Computed values

LDA gives the neutral Rb vacancy in Rb2NaP (space group P6_3/mmc) (pure-element reservoirs, 32-atom supercell) (remark: doubtful: it includes the strain energy of another functional's geometry) a ΔE_f of 1.2 eV.

PBEsol predicts that the neutral Si vacancy (site 2 of 6) in Si8CGe7 (space group Pmm2) (pure-element reservoirs, 32-atom supercell) has a ΔE_f of 2.0 eV.

MACE-MPA-0 (machine-learned potential) gives Pd6AuZn2 (space group Fmmm) a mean atomic volume of 15 Å^3/atom.

HSE12s gives a neutral Mg-on-Co antisite in MgCoNi2C (space group P4/mmm) (30-atom cell) an average DOS within approximately ±0.4 eV of the Fermi level of 0.262 states/eV per atom.

HSE12s predicts that a (11-20)-oriented surface of SrAu2AgAl2 (space group P-3m1) (8.8 Å thick film) (remark: doubtful: it includes the strain energy of another functional's geometry) has a specific surface energy of 0.9 J/m2.

PBEsol+D3(BJ) predicts that LaGe3 (space group R-3m) has an average DOS within approximately ±0.4 eV of the Fermi level of 0.403 states/eV per atom.

r2SCAN predicts that ordered Li2Zn0.5Cd0.5GeS4 (space group Amm2) (remark: doubtful) has a harmonic average of the effective mass of holes over crystal directions of 0.860 m0.

PBEsol predicts that a neutral Si vacancy (site 7 of 7) in SnSi7C2 (space group Cm) (30-atom cell, from the pure elements) has a ΔE_f of 1.9 eV.

r2SCAN gives PbBiSbO6 (space group P312) an incompressibility of 97 GPa.

rVV10 gives substitutional Se on the Br site in CuAs7PS7Br (space group P2_1/c) (1 out of 4) a net μ_spin per cell of 0.984 μB and a maximum site-projected spin moment of 0.129 μB.

LDA gives a neutral S-on-Sn antisite (site 2 of 2) in ordered NbSnS3.5Se0.5 (space group P3m1) (36-atom host supercell) an average DOS within approximately ±0.4 eV of the Fermi level of 0.344 states/eV per atom.

PET-OMat-S (machine-learned potential) gives a neutral Pt-on-Mg antisite (next to 8 Mg and 2 Pt) in SrMg11Pt (space group P-1) (pure-element reservoirs, 26-atom supercell) a ΔE_f of -1.6 eV.

PBEsol+DMFT predicts that a (0001)-oriented surface of Fe2Co3 (space group R-3m) (12.1 Å thick film) has a largest long-lived d-shell local moment in the paramagnetic state of 2.400 μB and a largest unscreened (instantaneous) d-shell local moment of 2.671 μB.

SCAN+rVV10 predicts that substitutional Ta on the Mo site (site 1 of 2) in α-NiMoO4 (1 out of 4) has a calculated widest gap in the density of states around E_F of 1.829 eV and a calculated energy separation between the highest filled and lowest empty states of 0.000 eV. In experiments on undoped NiMoO4 (C2/m), the optical gap is 2.81 eV (powder, UV-Vis diffuse reflectance).

HSE06 predicts that ScInGa2O6 (space group Imm2) has a calculated band gap of 4.1 eV.

PBEsol predicts that a (10-10) thin film of ScAuSn (about 8 Å thick, orientation given in the ordered crystal's axes, with copper in place of the outermost gold) has a workfunction of 4.4 eV.